DFT results

[r2SCAN + SOC] monoclinic AcGaHfO₅ in No. 15: valence-band spin splitting = 0.00 meV, valence-band spin-splitting constant = 0.00 eV Å, spin-orbit-induced spin splitting in the conduction band = 0.00 meV, CB spin-splitting coefficient α = 0.00 eV Å
[HSE06] monoclinic CsNaGe₂ in No. 14: calculated band gap Eg = 1.6 eV
[HSE06] orthorhombic RbAg₂AsS₄ in No. 23: calculated min. direct gap = 1.72 eV, calculated Eg^SOC = 1.65 eV
[r²SCAN] tetragonal Hf₄Zn in No. 139: interstitial electron count per f.u. = 0.23
[r2SCAN shifted to the HSE06 gap] tetragonal Ag₄TiS₄ in No. 121: calculated onset–gap separation (E_onset − E_gap) = 0.56 eV, threshold energy for direct absorption of 10 per micrometer = 2.90 eV, direct-transition absorption coefficient α(589 nm) = 0.00 per μm, ideal solar cell efficiency for a 0.5 μm thick absorber with direct absorption only = 6.8 %
[r²SCAN] BaLaCu2Si2 in P-3m1: wavelength at the reflectance minimum = 500 nm, dip reflectivity R_dip = 26 %
[r²SCAN] tetragonal Ir₂NbGa in No. 123: ħω_p (intraband, unscreened) = 6.73 eV, smallest principal Drude plasma energy ħω_p = 6.57 eV, lowest plasmon frequency = 23.34 eV, solar-weighted absorptance of an optically thick sample = 42 %, daylight transmittance of a 10 nm film = 18 %, hyperbolic spectral bandwidth Δ(ħω) = 0.00 eV
[r²SCAN] orthorhombic Gd₂GeB₂O₈ in No. 60: mean local plus induced spin moment per Gd atom = 7 μ_B
[r²SCAN] Ta3Co3N in Fd-3m: enthalpy of formation = -0.5 eV atom⁻¹
[r²SCAN] rhombohedral Y₃Ni₈Ir in No. 166: mean net atomic charge of Y from Bader analysis = 1.63 e, mean net atomic charge of Ni from Bader analysis = -0.43 e, mean net atomic charge of Ir from Bader analysis = -1.48 e
[r²SCAN] hexagonal Ca₅CdPb₃ in No. 193: plasma energy = 2.63 eV, rms electron group velocity at EF = 3.42 ×10⁵ m/s, ρλ = 26.2 ×10⁻¹⁶ Ω m², smallest principal plasma frequency = 2.01 eV, largest principal plasma frequency = 3.57 eV, ρλ along the most favorable axis = 15.2 ×10⁻¹⁶ Ω m²
[r2SCAN+rVV10] triclinic C₁₃H₁₇N₃OS in No. 2: electron effective mass mn* (density of states) = 4.4 mₑ, CB effective density of states at 300 K = 2.3e+20 cm^-3, energy offset of the second conduction band from the first = 0.18 eV, hole effective mass = 4.6 mₑ, density-of-states mass md* for holes = 7.9 mₑ, effective density of states in the valence band at 300 K = 5.5e+20 cm^-3